V$_{Ba}^{×}$ (next to 9 Ba, 2 In and 2 Mg) in InMg$_{2}$Ba$_{6}$ (Fmmm) (27-atom supercell) was studied in r²SCAN, where its electronic density of states near the Fermi level (within about 0.4 eV) equals 1.064 states/eV per atom.
Within HISS, the (11$\bar{2}$0) facet of Sc$_{2}$PBi (R$\bar{3}$m) (3.8 Å thick layer) is found to have a calculated band gap of 1.4 eV.
Within r²SCAN+D3(BJ), In$_{2}$AlCu$_{3}$Se$_{6}$ (C2) is found to have a formation energy of -0.5 eV per atom.
Within r²SCAN, Ni$_{7}$Ti$_{5}$ (P$\bar{3}$m1) is found to have a lattice parameter a of 4.783 Å, a cell length c of 7.727 Å, a mass density of 7.054 g/cm3, an average distance from each atom to its closest neighbor of 2.486 Å and a shortest interatomic distance d$_{min}$ of 2.338 Å.